crystal  symmetry  functional  maximum local magnetic moment [μ_B]  magnetisation μ0M [T]  lowest energy among non-FM spin configurations, referenced to FM [meV per magnetic atom]
CsVOF₃  #100  r2SCAN+rVV10  0.73  0.00  -10
CuMnCl3  R-3  r2SCAN+U+rVV10  4.49  0.00  -1